[HSE06 hybrid DFT] Ga2In3PSb4(11-20) slab (No. 160), 4.4 Å thick (remark: doubtful: it includes the strain energy of another functional's geometry): surface energy = 0.30 J/m²
[MACE-MPA-0 (machine-learned potential)] PPdRu(1 1 0) slab (No. 216), 5.9 Å thick: surface energy = 1.38 J/m²
[r2SCAN meta-GGA] AsLa2Se (No. 166), neutral As vacancy, 28-site supercell: mean outward shift of the defect site's first shell of neighbours = 0.059 Å, largest shift of a host atom = 0.059 Å
[DFT (PBEsol)] β-Ge3N4, Rh-on-Ge substitution, 1 out of 18: net spin moment of the cell = 1 μB
[r2SCAN+SOC] Al6Sr5 (No. 187), La-on-Sr substitution (14-fold site), 1 out of 20: substitution energy = -0.64 eV
[mBEEF] PtS2, nanosheet: electron affinity = 4.64 eV
[HSE06 hybrid DFT] Pt3ScTi3Y2 (No. 38) (remark: doubtful: it includes the strain energy of another functional's geometry): energy of mixing from ScTiPt and YTiPt in the P-62m structure = 4.217 meV/atom
[HISS+SOC] Y2Pt2In3 (C2/m), (001) surface, 13.6 Å film: density of states within about 0.2 eV of the Fermi level = 0.450 states/eV per atom
[r2SCAN meta-GGA] FrLuS2 (P63/mmc): hole mass (harmonic mean over directions) = 0.684 m_e
[PBEsol+SOC] CoRh2Sn(1 0 0) slab (No. 139), 4.0 Å thick: net magnetic moment = 0.73 μB per atom
[DFT (PBEsol)] Al3Mo5 (No. 15), Mn-on-Mo substitution (14-fold site), 1 out of 20: density of states within about 0.4 eV of the Fermi level = 0.634 states/eV per atom, spin polarisation near the Fermi level = 2.55 %, net spin moment of the cell = 1.429 μB, largest spin moment on one atom = 1.424 μB
[r2SCAN meta-GGA] Fe5Si3 (P63/mcm), Ir substituting for Si, 1 in 12 (remark: doubtful: the cells may differ in a second way, such as a distortion that only some of them made, so their differences needn't come from the stated change): lattice constant a = 6.778 Å, lattice constant c = 4.660 Å, mean distance from the doped site to its 11 nearest neighbours = 2.549 Å, change in volume per atom = 2.761 %